Simulation summary

KNaLiNiO2 (I-4m2) | PET-OMat-S (machine-learned potential) | mixing energy relative to KNa2NiO2 and KLi2NiO2 in the I4/mmm structure 36.55 meV/atom